{"compound": "(0 1 0) orthorhombic La2Pt3GaSi4 surface", "space_group": "Ibam, no. 72", "method": "r²SCAN", "workfunction [eV]": 3.75}
{"compound": "Hf3Cu4Si4", "space_group": "Immm", "system": "(121) surface", "method": "r²SCAN", "workfunction [eV]": 4.38}
{"compound": "(11-22) hexagonal YPt2B surface", "space_group": "P6222, no. 180", "method": "r²SCAN", "workfunction [eV]": 4.11}
{"compound": "ZrTaRu2", "space_group": "P4/mmm", "system": "(114) surface", "method": "r²SCAN", "workfunction [eV]": 3.79}
{"compound": "(0 1 0) orthorhombic Rh2Hg2B surface", "space_group": "Cmcm, no. 63", "method": "r²SCAN", "workfunction [eV]": 4.26}
{"compound": "(0 0 1) monoclinic LaCuI surface", "space_group": "C2/m, no. 12", "method": "r2SCAN+rVV10", "workfunction [eV]": 4.38}
{"compound": "(10-14) hexagonal ErPd3Zn2 surface", "space_group": "P63/mmc, no. 194", "method": "r²SCAN", "workfunction [eV]": 4.06}
{"compound": "(21-31) rhombohedral Y2Al3Si surface", "space_group": "R-3m, no. 166", "method": "r²SCAN", "workfunction [eV]": 3.36}
{"compound": "La2NBr2", "space_group": "R-3m", "system": "(0001) surface", "method": "r2SCAN+rVV10", "workfunction [eV]": 4.75}
{"compound": "Fe2Co3Si", "space_group": "Cmmm", "system": "(110) surface", "method": "r²SCAN", "workfunction [eV]": 4.66}
{"compound": "(1 1 3) tetragonal Ni4Be3Ge surface", "space_group": "P4/mmm, no. 123", "system": "no spin", "method": "r2SCAN+rVV10", "workfunction [eV]": 4.88}
{"compound": "(0 0 1) tetragonal Th2FeAl4Ge2 surface", "space_group": "I4/mmm, no. 139", "method": "r²SCAN", "workfunction [eV]": 2.65}
{"compound": "(2 2 1) CsCl-type RuGa surface", "method": "r2SCAN+rVV10", "workfunction [eV]": 4.84}
{"compound": "(1 0 4) tetragonal YAgSnSb surface", "space_group": "P4/nmm, no. 129", "method": "r²SCAN", "workfunction [eV]": 4.06}
{"compound": "(10-10) hexagonal Zr2ZnN surface", "space_group": "P63/mmc, no. 194", "method": "r²SCAN", "workfunction [eV]": 3.38}
{"compound": "(3 1 -1) monoclinic V8N surface", "space_group": "C2/m, no. 12", "method": "r²SCAN", "workfunction [eV]": 4.06}